{"formula": "CdInAlO4", "sg": "No. 74", "xc": "PBE", "longest distance from O to its first shell of neighbours [Å]": 2.217}
{"formula": "BaSrHfTiO6", "sg": "Pmmm", "case": "-3% uniaxial strain along [001]", "xc": "PBEsol", "longest distance from O to its first shell of neighbours [Å]": 2.049, "mean transverse strain [%]": 0.800}